Calculated properties

| Crystal | System | Method | Remark | Initial-state Ga 1s core-level binding energy shift relative to the Ga average in the defect-free film [eV] | Defect-induced initial-state shift in the Ga 1s binding energy of the same atom [eV] |
|---|---|---|---|---|---|
| amorphous InGaZnO4 | Ga atom (neighbours O at 1.81, 1.83, 1.86 and 1.90 Å; nearest metal Zn at 2.93 Å; 3.64 Å from the defect) at interstitial H (charge +1; as a hydroxyl; nearest metals In at 2.6 Å, In at 2.7 Å, Ga at 3.0 Å, Ga at 3.0 Å and Zn at 3.4 Å) | r2SCAN | not checked against measurements; a learned potential made the glass; without the cell's charged background, about 0.2 eV higher per unit of positive charge; with the core hole its sign may differ | -0.12 | -0.32 |